DFT results

compound, system, theory, remark, ground-state N partial charge from intrinsic atomic orbitals [e]
Si3N4 layer on the (001) surface of silicon, N atom (bonded to 1 H at 1.02 Å and 2 Si at 1.70 to 1.72 Å; at the interface) in a stack, HSE06 hybrid DFT, one small model of the interface, -1.01
SiO2 on Si3N4 (model 2), N atom (bonded to 2 Si at 1.68 to 1.69 Å with an angle of 138°; 0.0 Å from the defect's centre; 5.1 Å into the amorphous Si3N4 from the interface) at an N dangling bond (backed by two Si) (charge 0; spin moment 1 μB; 5.1 Å into the amorphous Si3N4 from the interface) in a stack, HSE06 hybrid DFT, one small model of the interface, -0.84
Al0.25Ga0.75N with Si3N4 films on its polar faces, N atom (bonded to 1 N at 1.61 Å and 2 Si at 1.69 to 1.78 Å; 0.0 Å from the defect's centre; 3.5 Å into the amorphous Si3N4 from the interface at the metal face (0001) of Al0.25Ga0.75N) at an N dangling bond (backed by two Si) (charge +1; 3.5 Å into the amorphous Si3N4 from the interface at the metal face (0001) of Al0.25Ga0.75N) in a stack, HSE06 hybrid DFT, one small model of the interface, -0.79
Si4O5N2 layer on the (001) surface of silicon, N atom (bonded to 1 H at 1.05 Å and 3 Si at 1.84 to 1.89 Å; bonded to the added H; 0.1 Å into the amorphous Si4O5N2 from the interface) at interstitial H (charge +1; at the interface) in a stack, HSE06 hybrid DFT, one small model of the interface, -0.89
nitrided SiO2 on Si(110), N atom (bonded to 3 Si at 1.69 to 1.78 Å; 0.0 Å from the defect's centre; 0.2 Å into the Si from the interface) at an N dangling bond (backed by two Si) (charge +1; 0.2 Å into the Si from the interface) in a stack, HSE06 hybrid DFT, one small model of the interface; the defect has rebonded away from its first site, -1.06
nitrided SiO2 on the polar faces of 4H-SiC, N atom (bonded to 3 Si at 1.72 to 1.73 Å; 1.0 Å into the amorphous SiO2 from the interface at the Si face (0001) of 4H-SiC) in a stack, HSE06 hybrid DFT, one small model of the interface, -1.13
SiO2 on the polar faces of Al0.25Ga0.75N, N atom (bonded to 4 Ga at 1.94 to 2.06 Å; 0.6 Å into the Al0.25Ga0.75N from the interface at the N face (000-1) of Al0.25Ga0.75N) in a stack, HSE06 hybrid DFT, one small model of the interface, -0.86
GaN with Si3N4 films on its polar faces, "N atom (bonded to 1 H at 1.03 Å, 2 Si at 1.83 to 1.88 Å and 1 Ga at 1.99 Å; 3.0 Å from the defect's centre; 1.0 Å into the amorphous Si3N4 from the interface at the Ga face (0001) of GaN) at an N vacancy (charge -1; 3.7 Å into the amorphous Si3N4 from the interface at the Ga face (0001) of GaN) in a stack", HSE06 hybrid DFT, one small model of the interface; includes a wider rearrangement of the stack; atoms move off their sites, -0.89
h-BN on monolayer WSe2, N atom (bonded to 3 B at 1.44 Å; 1.8 Å into the h-BN from the interface) in a stack, HSE06 on HSE06+D3(BJ) geometries, one small model of the interface, -0.46
a-HfO2/a-In2O3 stack, "added N atom (bonded to 1 H at 1.02 Å, 1 O at 1.40 Å and 2 In at 2.13 to 2.16 Å; 1.1 Å into the amorphous In2O3 from the interface) at an O vacancy with added NH (charge +2; 1.3 Å into the amorphous In2O3 from the interface) in a stack", HSE06 hybrid DFT, one small model of the interface; includes a wider rearrangement of the stack, -0.44
Al2O3 on (0001)-oriented GaN, N atom (bonded to 1 H at 1.01 Å and 3 Ga at 1.96 to 1.97 Å; bonded to the added H; 1.3 Å into the GaN from the interface at the N face (000-1) of GaN) at interstitial H (charge +1; 2.3 Å into the GaN from the interface at the N face (000-1) of GaN) in a stack, HSE06 hybrid DFT, one small model of the interface; the glass has partly ordered, -0.81
amorphous Al2O3 on amorphous Si3N4, N atom (bonded to 2 Si at 1.70 to 1.71 Å and 1 Al at 1.82 Å; 1.5 Å into the amorphous Si3N4 from the interface) in a stack, HSE06 hybrid DFT, one small model of the interface, -1.11
Al2O3 on Al0.25Ga0.75N(0001), "N atom (bonded to 1 H at 1.02 Å, 1 Al at 1.91 Å and 2 Ga at 1.96 to 1.97 Å; 1.1 Å into the Al0.25Ga0.75N from the interface at the N face (000-1) of Al0.25Ga0.75N) in a stack", HSE06 hybrid DFT, one small model of the interface; the glass has partly ordered, -0.87
amorphous HfO2 on amorphous InGaZn4O7, added N atom (bonded to 3 Zn at 1.95 to 2.07 Å and 1 Hf at 2.04 Å; 1.2 Å into the amorphous InGaZn4O7 from the interface) at an O vacancy with 2 N in place of 2 O beside it (charge 0; 1.1 Å into the amorphous InGaZn4O7 from the interface) in a stack, HSE06 hybrid DFT, one small model of the interface; includes a wider rearrangement of the stack, -1.49
a-Al2O3/a-In3GaZn2O8 stack, "added N atom (bonded to 1 H at 1.02 Å, 1 Ga at 1.91 Å, 1 Zn at 1.98 Å and 1 Al at 2.00 Å; 0.6 Å into the amorphous In3GaZn2O8 from the interface) at an O vacancy with added NH (charge 0; 1.1 Å into the amorphous In3GaZn2O8 from the interface) in a stack", HSE06 hybrid DFT, one small model of the interface, -1.11
Si2N2O layer on the (001) surface of silicon, N atom (bonded to 3 Si at 1.77 to 1.83 Å; 0.1 Å into the Si from the interface) in a stack, HSE06 hybrid DFT, one small model of the interface, -1.05